DFT results

Formula & Space group & Theory & Result \\
\hline
Ba2MgAu3As4 & P-4m2, no. 115 & DFT (r2SCAN) & total DOS at the Fermi energy calculated with SOC 0.19 per eV per atom \\
Co3InGe2 & P6/mmm & DFT (r2SCAN) & modulus of rigidity (G) 82.8 GPa; elastic modulus 206 GPa; Poisson ratio (ν) 0.24; density ρ 8.25 g cm⁻³; bulk modulus (K) 134 GPa; elastic anisotropy index Aᵁ 0.10 \\
Mn5Rh6Si & Immm, no. 71 & DFT (r2SCAN) & Mn 3d electron count per atom (filled states) 5.5; normalized first moment of the occupied Mn 3d projected density of states about EF -2.80 eV; Rh 4d electron count per atom (filled states) 8.5; normalized first moment of the occupied Rh 4d projected density of states about EF -2.81 eV; Si 3p electron count per atom (filled states) 2.8; normalized first moment of the occupied Si 3p projected density of states about EF -4.57 eV \\
MgIrCu & Imma, no. 74 & DFT (r2SCAN) & magnitude of the Cu quadrupole coupling constant 34.3 MHz; max. NQR freq. (Cu) 17.3 MHz \\
BaCaAgF7 & P2_1/c, no. 14 & DFT (r2SCAN) & average Bader volume per Ag atom 12.4 Å3; average Bader volume per Ba atom 24.2 Å3; average Bader volume per Ca atom 11.7 Å3; average Bader volume per F atom 14.5 Å3 \\
CaInGa & P6_3mc, no. 186 & DFT (r2SCAN) & In 5s electron count per atom (filled states) 1.1; normalized first moment of the occupied In 5s projected density of states about EF -6.36 eV; In 5p electron count per atom (filled states) 2.5; normalized first moment of the occupied In 5p projected density of states about EF -2.94 eV; Ga 4s electron count per atom (filled states) 1.2; normalized first moment of the occupied Ga 4s projected density of states about EF -6.84 eV \\
CaLa2Rh9 & R-3m, no. 166 & DFT (r2SCAN) & magnitude of the La quadrupole coupling constant 2.79 MHz; max. NQR freq. (La) 0.598 MHz \\
Y2Ir4Ga3Sn & P-4m2 & DFT (r2SCAN) & DOS at the Fermi level 0.42 per eV per atom \\
Mn10Ge3Si3 & P-62m & DFT (r2SCAN) & Mn 3d electron count per atom (filled states) 5.8; normalized first moment of the occupied Mn 3d projected density of states about EF -2.52 eV; Ge 4s electron count per atom (filled states) 1.4; normalized first moment of the occupied Ge 4s projected density of states about EF -9.88 eV; Ge 4p electron count per atom (filled states) 3.2; normalized first moment of the occupied Ge 4p projected density of states about EF -4.27 eV \\
NaTlCrO4 & P21/m & hybrid DFT (HSE06) & calculated direct band gap 3.98 eV; calculated band gap with SOC 3.75 eV; calculated direct gap Eg,dir with spin-orbit coupling included 3.95 eV \\
WMo2Si6 & C222 & DFT (r2SCAN) & V/N 13.3 Å3/atom \\
Ca2Ni4PtAs3 & P-4m2, no. 115 & DFT (r2SCAN) & total DOS at the Fermi energy calculated with SOC 0.71 per eV per atom \\